* BeCu₂SiTe₄ (I4̄2m, No. 121), bismuth at the tellurium position, 1 out of 16: MACE-MPA-0 (machine-learned potential) energy of substitution 1.17 eV
* zinc-blende CdS (F-43m), C substituting for S, 1 in 16: SevenNet-l3i5 (machine-learned potential) energy of substitution 5.26 eV
* inverse perovskite Rb₃AuO, zinc at the gold position, 1 out of 7: r²SCAN+D3(BJ)-ATM (remark: doubtful: it includes the strain energy of another functional's geometry) energy of substitution 1.73 eV
* Cd3Zn2S5 (Cm), In substituting for Cd (site 2 of 3), 1 in 9: PBEsol energy of substitution 0.90 eV
* In₃Te₄ (R3̄m, No. 166), zinc at the indium position (site 1 of 2), 1 out of 12: SG4 (remark: doubtful: it includes the strain energy of another functional's geometry) energy of substitution 0.35 eV
* Sr₂HfAlO₆ (Fm3̄m, No. 225), zirconium at the strontium position, 1 out of 8: MS-B86bl (remark: doubtful: it includes the strain energy of another functional's geometry) energy of substitution -3.48 eV
* Y₂C₂Se (P1̄, No. 2), boron at the carbon position (site 2 of 2), 1 out of 12: r²SCAN energy of substitution 0.51 eV
* Pa₃P₄ (I4̄3d, No. 220), selenium at the phosphorus position, 1 out of 16: HSE06 energy of substitution 0.01 eV
* AlNbO₄ (I4₁md, No. 109), germanium at the aluminum position, 1 out of 6: PBEsol (remark: doubtful) energy of substitution 4.30 eV
* YSc2AlO6 (R3), Si substituting for Al, 1 in 4: PBEsol energy of substitution 3.05 eV
* Sr₃Mg₂ (P4/mbm, No. 127), calcium at the strontium position (4-fold site), 1 out of 18: PET-OMat-S (machine-learned potential) energy of substitution 0.03 eV
* BiSb₃S₆ (P2₁/m, No. 11), mercury at the antimony position (site 1 of 3), 1 out of 12: HSE06 (remark: doubtful: it includes the strain energy of another functional's geometry) energy of substitution 1.14 eV